As2In5N2P (#44), V_In^{0} (next to 2 As and 2 P), 30-atom cell | GGA-PBEsol | average DOS within approximately ±0.4 eV of the Fermi level 0.271 states/eV per atom
Fe3O4 (#227), W_Fe (4-fold site), 1 in 12 | GGA-PBEsol | average DOS within approximately ±0.4 eV of the Fermi level 0.671 states/eV per atom | near-EF spin polarization -50.54 % | total spin magnetic moment of the cell 47.83 μ_B | highest spin magnetic moment among all atomic sites 3.646 μ_B
Al3Ga2SnSr5 (#187), Si_Ga, 1 in 6 | GGA-PBEsol | average DOS within approximately ±0.4 eV of the Fermi level 0.354 states/eV per atom
CuPS (#62), Te_P, 1 in 8 | LDA | average DOS within approximately ±0.4 eV of the Fermi level 0.168 states/eV per atom
AgCu7 (#65) | r²SCAN | average DOS within approximately ±0.4 eV of the Fermi level 0.281 states/eV per atom
C2N5Nb4V3 (#44), Ta_Nb (site 3 of 4), 12.5% Ta | GGA-PBEsol | average DOS within approximately ±0.4 eV of the Fermi level 0.591 states/eV per atom | near-EF spin polarization 7.47 % | total spin magnetic moment of the cell 1.605 μ_B | highest spin magnetic moment among all atomic sites 0.797 μ_B
Cu3Ta (#123), V_Cu^{0} (8-fold site), 32-atom cell | rMS-RPBEl | average DOS within approximately ±0.4 eV of the Fermi level 0.604 states/eV per atom
Cl6NbRb2 (#225) | r²SCAN+SOC | average DOS within approximately ±0.4 eV of the Fermi level 0.784 states/eV per atom
Co2IrNb (#123) | mBEEF | average DOS within approximately ±0.4 eV of the Fermi level 0.679 states/eV per atom
SScTe (#63) | GGA-PBEsol | average DOS within approximately ±0.4 eV of the Fermi level 0.317 states/eV per atom
Mg3Y2 (#123) | r²SCAN | average DOS within approximately ±0.4 eV of the Fermi level 0.775 states/eV per atom
Ga3Al3N4P2 (P3m1) | LDA | average DOS within approximately ±0.4 eV of the Fermi level 0.065 states/eV per atom